| Formula | Space group | Functional | Shear modulus [GPa] | Modulus of elasticity [GPa] | Poisson's coefficient ν | Density ρ [g/cm3] | Bulk modulus −V(∂P/∂V) [GPa] | Universal elastic anisotropy index |
|---|---|---|---|---|---|---|---|---|
| Au₂Ba₆PdPt | R3 | r²SCAN | 9.7 | 25.6 | 0.32 | 6.04 | 23.6 | 0.19 |